First-principles data

transition-state theory on r²SCAN+rVV10 with PBEsol's prefactor run on isolated Ag adatom at the B-type step (triangular microfacet) on Ru(0001) (remark: this method missed its lab check on barriers; the slab's magnetism may be an artefact) finished: rate per path of hopping along the step's foot (25 °C) = 390000 s⁻¹, rate per path of hopping along the step's foot (100 °C) = 8.4e+06 s⁻¹, rate per path of hopping along the step's foot (250 °C) = 2.8e+08 s⁻¹, rate per path of hopping along the step's foot (400 °C) = 1.9e+09 s⁻¹
transition-state theory on r²SCAN+rVV10 with PBEsol's prefactor run on a single Pt adatom at an A step (with a square microfacet) of Pd(111) (remark: this method missed its lab check on barriers; the adatom is metastable, as it's lower once it enters or rearranges the surface; the slab's magnetism may be an artefact) finished: rate per path of hopping along the step's foot (25 °C) = 250 s⁻¹, rate per path of hopping along the step's foot (100 °C) = 26000 s⁻¹, rate per path of hopping along the step's foot (250 °C) = 5.2e+06 s⁻¹, rate per path of hopping along the step's foot (400 °C) = 9.9e+07 s⁻¹
transition-state theory on RPBE with PBEsol's prefactor run on isolated Ti adatom at the A-type step (square microfacet) of Zr(0001) (remark: the same calculation in r2SCAN+rVV10 missed its lab check on barriers; the program warned about an electronic state; functionals disagree on its spin; the slab's magnetism may be an artefact) finished: rate per path of hopping along the step's foot (25 °C) = 1.3e+06 s⁻¹, rate per path of hopping along the step's foot (100 °C) = 2.7e+07 s⁻¹, rate per path of hopping along the step's foot (250 °C) = 8.4e+08 s⁻¹, rate per path of hopping along the step's foot (400 °C) = 5.6e+09 s⁻¹
transition-state theory on r²SCAN+rVV10 run on isolated Mn adatom at the A-type step (square microfacet) of Cu(111) (remark: this method missed its lab check on barriers) finished: rate per path of hopping along the step's foot (25 °C) = 3.2e+08 s⁻¹, rate per path of hopping along the step's foot (100 °C) = 2e+09 s⁻¹, rate per path of hopping along the step's foot (250 °C) = 1.7e+10 s⁻¹, rate per path of hopping along the step's foot (400 °C) = 5.3e+10 s⁻¹
transition-state theory on RPBE with r²SCAN+rVV10's prefactor run on stepped Ir(100) surface with a single Ni adatom at a close-packed step (remark: the same calculation in r2SCAN+rVV10 missed its lab check on barriers; functionals disagree on its spin) finished: rate per path of hopping along the step's foot (25 °C) = 9.8 s⁻¹, rate per path of hopping along the step's foot (100 °C) = 2400 s⁻¹, rate per path of hopping along the step's foot (250 °C) = 1.3e+06 s⁻¹, rate per path of hopping along the step's foot (400 °C) = 4.2e+07 s⁻¹
transition-state theory on RPBE with r²SCAN+rVV10's prefactor run on isolated W adatom at the B-type step (triangular microfacet) on Os(0001) (remark: the same calculation in r2SCAN+rVV10 missed its lab check on barriers) finished: rate per path of hopping along the step's foot (25 °C) = 6.3e-06 s⁻¹, rate per path of hopping along the step's foot (100 °C) = 0.020 s⁻¹, rate per path of hopping along the step's foot (250 °C) = 200 s⁻¹, rate per path of hopping along the step's foot (400 °C) = 33000 s⁻¹
transition-state theory on r²SCAN+rVV10 with PBEsol's prefactor run on isolated Ti adatom at the B-type step (triangular microfacet) on Pt(111) (remark: this method missed its lab check on barriers; the adatom is metastable, as it's lower once it enters or rearranges the surface; the slab's magnetism may be an artefact) finished: rate per path of hopping along the step's foot (25 °C) = 170000 s⁻¹, rate per path of hopping along the step's foot (100 °C) = 4.6e+06 s⁻¹, rate per path of hopping along the step's foot (250 °C) = 1.9e+08 s⁻¹, rate per path of hopping along the step's foot (400 °C) = 1.5e+09 s⁻¹
transition-state theory on RPBE with r²SCAN+rVV10's prefactor run on stepped Au(100) surface with a single Zn adatom at a close-packed step (remark: the same calculation in r2SCAN+rVV10 missed its lab check on barriers) finished: rate per path of hopping along the step's foot (25 °C) = 700000 s⁻¹, rate per path of hopping along the step's foot (100 °C) = 1.6e+07 s⁻¹, rate per path of hopping along the step's foot (250 °C) = 6e+08 s⁻¹, rate per path of hopping along the step's foot (400 °C) = 4.4e+09 s⁻¹
transition-state theory on PBEsol with r²SCAN+rVV10's prefactor run on stepped Al(100) surface with a single Rh adatom at a close-packed step (remark: the same calculation in r2SCAN+rVV10 missed its lab check on barriers; the adatom is metastable, as it's lower once it enters or rearranges the surface; the prefactor is assumed, and may be tenfold off) finished: rate per path of hopping along the step's foot (25 °C) = 0.77 s⁻¹, rate per path of hopping along the step's foot (100 °C) = 250 s⁻¹, rate per path of hopping along the step's foot (250 °C) = 180000 s⁻¹, rate per path of hopping along the step's foot (400 °C) = 6.7e+06 s⁻¹
transition-state theory on RPBE run on stepped Ni(100) surface with a single Co adatom at a close-packed step (remark: the same calculation in r2SCAN+rVV10 missed its lab check on barriers) finished: rate per path of hopping along the step's foot (25 °C) = 160000 s⁻¹, rate per path of hopping along the step's foot (100 °C) = 5.1e+06 s⁻¹, rate per path of hopping along the step's foot (250 °C) = 2.7e+08 s⁻¹, rate per path of hopping along the step's foot (400 °C) = 2.4e+09 s⁻¹
transition-state theory on r²SCAN+rVV10 with PBEsol's prefactor run on isolated Hf adatom at the A-type step (square microfacet) of Rh(111) (remark: this method missed its lab check on barriers; the slab's magnetism may be an artefact) finished: rate per path of hopping along the step's foot (25 °C) = 62000 s⁻¹, rate per path of hopping along the step's foot (100 °C) = 2e+06 s⁻¹, rate per path of hopping along the step's foot (250 °C) = 1.1e+08 s⁻¹, rate per path of hopping along the step's foot (400 °C) = 9.8e+08 s⁻¹
transition-state theory on PBEsol run on isolated Pd adatom at the A-type step (square microfacet) of Hf(0001) (remark: the same calculation in r2SCAN+rVV10 missed its lab check on barriers) finished: rate per path of hopping along the step's foot (25 °C) = 5500 s⁻¹, rate per path of hopping along the step's foot (100 °C) = 310000 s⁻¹, rate per path of hopping along the step's foot (250 °C) = 3e+07 s⁻¹, rate per path of hopping along the step's foot (400 °C) = 3.8e+08 s⁻¹